monoclinic HfO2, Sc_Hf–Li_i complex, charge +1, spin 1/2, about C1 symmetry, nucleus: Hf with 7 O at 2.04 to 2.21 Å, 2.21 Å from the atom with the most spin | HSE06 (remark: the isotropic part lacks core polarization) | principal ¹⁷⁷Hf hyperfine value (smallest in size) -12.5 MHz | principal ¹⁷⁷Hf hyperfine value (middle in size) -13.3 MHz | principal ¹⁷⁷Hf hyperfine value (largest in size) -14.6 MHz